formula	space group	system	functional	volume [Å³/atom]
Bi4 Pd1	Im-3m	-	r2SCAN+rVV10	30.1
F2 Ni4 O8 P1 V1	P21/c	-	r2SCAN+U	11.1
Ni1 O4 Pd3	Pmmm	-	r2SCAN+U	12.2
shandite-type Pd3Tl2S2	-	-	r²SCAN	20.2
TiNb3	Immm	-	r²SCAN	17.8
ordered Hf0.75Zr0.25B	Pmm2	-	r²SCAN	13.1
Ir3 Mg1 Ru2	Pmn21	-	r²SCAN	14.1
Cs3 K1 O1	P63/mmc	-	r²SCAN	55.8
Ge1 Pd8	I4/mmm	-	r²SCAN	14.8
N4 Ta1 Ti3	R-3m	-	r²SCAN	9.8
Bi1 Cr1 Mo1 O6	Pna21	-	r2SCAN+U	12.1
As6 Mg3 Si3 Te1 Zn1	R3	-	r2SCANh	23.9
As2 Ba1 Ru3	P6/mmm	ISPIN = 1	r²SCAN	18.3
K7CN2	C2/m	-	r²SCAN	49.0
Cd2 Ge1 Se2 Sn2 Te3	R3m	-	r2SCANh	30.5
AgCuIn2Te4	I-42m	-	r2SCAN+rVV10	31.5